{"compound": "NbOI₂-structured NbOI₂ in the monolayer limit", "system": "at +2% strain along the metal-oxygen chain axis with the other axis held, relaxed from a polar start", "method": "r²SCAN+rVV10", "remark": "this method missed its lab check", "polar displacement of the metals along the metal-oxygen chain axis [Å]": 0.183}